First-principles data

Within DFT-HSE06, B on N's site in BN in F-43m (charge +1, spin 1/2, about Cs symmetry, nucleus: B with 4 N at 1.55 to 1.59 Å, 3.85 Å from the atom with the most spin) (remark: the ground state is unsure) is found to have a boron-11 quadrupole coupling constant (QCC) of 0.53 MHz, an electric field gradient asymmetry parameter of 0.17, an integrated spin magnetization in the atom's Voronoi volume of 0.014 electrons, a spin-up minus spin-down s occupation in the atom's PAW sphere of 0.002 electrons and a Np↑ − Np↓ in the atom's PAW sphere of 0.011 electrons.